| formula | space group | method | remark | result |
|---|---|---|---|---|
| K2Ca2BiAs | P4mm | GGA-PBEsol | doubtful | mean electronic relative permittivity 6.662; long-wavelength refractive index (mean over directions) 2.581 |
| Be₂ZnCdSe₄ | I-4, no. 82 | r²SCAN+D4 | - | mean electronic relative permittivity 6.081; long-wavelength refractive index (mean over directions) 2.466; birefringence (extraordinary less ordinary index) -0.065 |